First-principles data

AgNiAsBr (space group R3m, No. 160), 1.5 GPa; GGA-PBE; density of states within about 0.2 eV of the Fermi level: 0.647 states/eV per atom; mean Fermi velocity: 3.320 10⁵ m/s
TiTaCV (space group R3m, No. 160); RPBE; density of states within about 0.2 eV of the Fermi level: 1.002 states/eV per atom; mean Fermi velocity: 2.662 10⁵ m/s
Hf3Mo3Sn2 (space group R32), -1.2% biaxial strain in the (11-20) plane; MS2; density of states within about 0.2 eV of the Fermi level: 0.909 states/eV per atom
TiNbCo4 (space group F-43m); GGA-PBEsol; density of states within about 0.2 eV of the Fermi level: 1.500 states/eV per atom; spin polarisation near the Fermi level: -1.28 %
Sc<sub>3</sub>PbC (scandium lead carbide) (space group Pm-3m, No. 221); optB88-vdW; density of states within about 0.2 eV of the Fermi level: 0.531 states/eV per atom
aluminum antimonide (AlSb) (space group Pmmn, No. 59), +0.8% biaxial strain parallel to (100); WC; density of states within about 0.2 eV of the Fermi level: 0.502 states/eV per atom; mean Fermi velocity: 7.286 10⁵ m/s
CaCu5 (space group P6/mmm), +0.5% biaxial strain in the (11-20) plane; GGA-PBEsol; density of states within about 0.2 eV of the Fermi level: 0.433 states/eV per atom; energy relative to the unstrained cell: 0.093 meV/atom
C15 CaPt<sub>2</sub>; r²SCAN; density of states within about 0.2 eV of the Fermi level: 0.652 states/eV per atom; melting point: 2147 K
L11 CuPt; MS2 (remark: doubtful); density of states within about 0.2 eV of the Fermi level: 0.423 states/eV per atom
Cs<sub>2</sub>AuTlI<sub>6</sub> (cesium gold thallium iodide) (space group P4/mmm, No. 123), 8 GPa; DFT-LDA (remark: doubtful); density of states within about 0.2 eV of the Fermi level: 0.170 states/eV per atom
ZnSnN2 (space group P-6m2); r2SCAN+rVV10; density of states within about 0.2 eV of the Fermi level: 0.189 states/eV per atom
Al<sub>2</sub>GaNAs<sub>2</sub> (space group P3m1, No. 156); GGA-PBE; density of states within about 0.2 eV of the Fermi level: 0.099 states/eV per atom
AsAlNSb (space group P3m1, No. 156); vdW-DF (remark: doubtful); density of states within about 0.2 eV of the Fermi level: 0.069 states/eV per atom
Ni2Sn (space group P63/mmc), at 10 GPa; GGA-PBEsol; density of states within about 0.2 eV of the Fermi level: 0.565 states/eV per atom
TaMnPb<sub>2</sub>Si<sub>2</sub> (tantalum manganese lead silicide) (space group C2/m, No. 12); optB88-vdW; density of states within about 0.2 eV of the Fermi level: 0.613 states/eV per atom; spin polarisation near the Fermi level: -26.47 %; largest spin moment on one atom: 3.434 μB
SbB<sub>3</sub>N<sub>4</sub> (space group Imm2, No. 44); PBE+D3(BJ); density of states within about 0.2 eV of the Fermi level: 0.217 states/eV per atom
TaMoS<sub>4</sub> (tantalum molybdenum sulfide) (space group P-6m2, No. 187), +3% biaxial strain in (0001), no Poisson relaxation; PBE+D3(BJ); density of states within about 0.2 eV of the Fermi level: 0.409 states/eV per atom; energy relative to the unstrained cell: 25.39 meV/atom; mean in-plane stress, positive in tension: 7.302 GPa
AlMoN<sub>2</sub> (aluminum molybdenum nitride) (space group P-3m1, No. 164), 6 GPa; r²SCAN; density of states within about 0.2 eV of the Fermi level: 0.263 states/eV per atom; mean Fermi velocity: 6.868 10⁵ m/s
Sr<sub>2</sub>NbTiO<sub>6</sub> (strontium niobium titanium oxide) (space group P4/mmm, No. 123), -1% biaxial strain parallel to (001); GGA-PBEsol; density of states within about 0.2 eV of the Fermi level: 0.203 states/eV per atom; energy relative to the unstrained cell: 3.275 meV/atom; mean in-plane stress, positive in tension: -4.296 GPa
NiCu2Al3 (space group Fmm2); GGA-PBE; density of states within about 0.2 eV of the Fermi level: 0.430 states/eV per atom
fcc Ir (space group Fm-3m); TPSS; density of states within about 0.2 eV of the Fermi level: 0.923 states/eV per atom; mean Fermi velocity: 7.861 10⁵ m/s
VIrSi (vanadium iridium silicide) (space group P-62m, No. 189); GGA-PBE; density of states within about 0.2 eV of the Fermi level: 0.854 states/eV per atom; spin polarisation near the Fermi level: 34.42 %; largest spin moment on one atom: 1.157 μB
RhNi2Al3 (space group P-3m1); GGA-PBE; density of states within about 0.2 eV of the Fermi level: 0.564 states/eV per atom; shear modulus (Hill average): 50.27 GPa; Young's modulus (Hill average): 137.2 GPa; elastic constant C11: 284.8 GPa; elastic constant C12: 124.9 GPa; elastic constant C13: 96.51 GPa
Ru<sub>3</sub>NiGeSi<sub>3</sub> (space group Pm, No. 6); GGA-PBEsol; density of states within about 0.2 eV of the Fermi level: 0.390 states/eV per atom